Formula, Symmetry, Case, experiment, Method, Remark, Result
orthorhombic HfN4Y3, Cmmm, -, -, G0W0 from r²SCAN, -, "excited-electron lifetime at 2 eV from one-shot GW 6.8 fs; electron λ_inel (2 eV, G₀W₀) 5.3 nm; electron λ_inel (5 eV, G₀W₀) 1.3 nm"
monoclinic BrNO, P2_1/c, -, -, BSE on r²SCAN, -, nitrogen K-edge XANES linear dichroic signal 16.81 Mb; energy of the first N K-edge peak below the conduction band minimum (BSE) 3.1 eV
orthorhombic Ag4Cd3Li4, Immm, -, -, DFT (r2SCAN), -, shear modulus 21 GPa; elastic modulus 55 GPa
tetragonal B4Os4Th, P4_2/n, -, -, DFT (r2SCAN), -, shear modulus 137 GPa; elastic modulus 355 GPa
monoclinic O4SnZr, P2/c, (010) surface, -, r²SCAN+rVV10, -, specific surface energy 1.7 J/m2
Ag3Pb2Cl7, Cmc21, -, -, "r²SCAN, static, by perturbation theory", -, maximum static SHG coefficient for parallel polarizations 2.69 pm/V; static Kurtz–Perry effective NLO coefficient d_KP 1.71 pm/V
rhombohedral Cl3IrTe6, R-3c, -, -, perturbation theory (r²SCAN), -, clamped-ion permittivity ε_∞ used for AMSET transport calculations 8.7
Ca2Pt6Si, P63/mmc, -, -, DFT (r2SCAN), -, density ρ 12.99 g/cm3; energy relative to the most stable decomposition products 140 meV per atom; cohesive energy of the solid 5.56 eV atom⁻¹; Fermi-level density of states 0.48 per eV per atom
monoclinic Hg2Te3Zn, Cc, -, -, r²SCAN+rVV10, -, "phononic thermal conductivity κ_ph parallel to the crystallographic a axis at 300 K from the BTE at the r2SCAN level 0.59 W m⁻¹ K⁻¹; κ_lat,b (300 K, BTE, r2SCAN) 0.47 W m⁻¹ K⁻¹; κ_L,c(300 K) from DFT (r2SCAN) + phonon BTE 0.62 W m⁻¹ K⁻¹; Λ_50 at 300 K (phonon BTE, r2SCAN) 32.0 nm; average lattice thermal conductivity κ_L at 300 K without isotope scattering (Boltzmann transport equation, r2SCAN) 0.57 W m⁻¹ K⁻¹; fractional four-phonon contribution to the inverse lifetime of heat-carrying phonons at 300 K from Boltzmann transport theory at the r2SCAN level 32.8 %"
TiTaN, P3m1, -, -, DFT (r2SCAN), with spin-orbit coupling, energy relative to the most stable decomposition products 41 meV per atom
monoclinic Ga2S3, Cc, -, -, r²SCAN's bands fitted to HSE06's (with spin-orbit coupling), -, E_CBM − E_VBM of the bands used (HSE06+SOC) 2.96 eV
monoclinic ordered CuGaTe1.5S0.5, C2, -, -, DFT (r2SCAN), -, highest principal lattice thermal conductivity (LTC) at 300 K from an r2SCAN phonon BTE calculation 7.48 W m⁻¹ K⁻¹
MgZnS2, P-4m2, -, -, r²SCAN's bands fitted to HSE06's (with spin-orbit coupling), -, E_CBM − E_VBM of the bands used (HSE06+SOC) 3.73 eV
cinnabar (HgS), P3221, -, density = 8.09 g/cm³ (vermilion); HgS (phase not stated): cohesive energy = 398.3 kJ/mol (enthalpy of atomisation at 298 K), r²SCAN+rVV10, -, density ρ 8.11 g/cm3; energy relative to the most stable decomposition products -158 meV per atom; cohesive energy of the solid 2.15 eV atom⁻¹
tetragonal Ga2Se5, I4/m, -, -, hybrid DFT (HSE06), -, calculated smallest direct gap 2.35 eV
In3GaTe4, I-42m, (100) surface, -, DFT (r2SCAN), -, specific surface energy 0.2 J/m2
MgHg2Te3, Cc, -, -, "derived from AMSET without the carriers' screening of phonons (r²SCAN's bands fitted to HSE06's, with spin-orbit coupling), and from the phonons' Boltzmann equation (r²SCAN+rVV10)", -, peak n-type ZT at 300 K with the calculated lattice thermal conductivity 0.149
NbNi8, I4/mmm, -, -, r²SCAN+rVV10, -, compression modulus 231 GPa
tetragonal Ba2MnO2Sb2Zn2, I4/mmm, (114) surface, -, DFT (r2SCAN), perhaps lowered by a distortion, specific surface energy 0.6 J/m2
cubic HfN4W3, Pm-3m, -, -, DFT (r2SCAN), -, mean interband contribution to Im ε between 800 and 2500 nm 66.7; average C_abs/V of a small sphere in water (λ = 700–1350 nm) 0.9 μm² per μm³; average C_abs/V of a small sphere in water (λ = 400–700 nm) 18.3 μm² per μm³
tetragonal Ba2O9Ta5, P4/mmm, -, -, G0W0 from r²SCAN, -, G0W0 band narrowing at the Fermi level (r2SCAN starting point) -1 %; occupied quasiparticle bandwidth from one-shot GW on r2SCAN 10.16 eV; Fermi-level renormalisation factor Z from single-shot GW on r²SCAN 0.669
hexagonal GaGeSr, P6_3/mmc, (10-13) surface, -, DFT (r2SCAN), -, specific surface energy 0.7 J/m2
rhombohedral GeO2V, R-3m, -, -, DFT (r2SCAN), -, volume per atom 12 Å³/atom
cubic antiperovskite AlLa3N, -, -, -, DFT (r2SCAN), -, E_form -0.9 eV atom⁻¹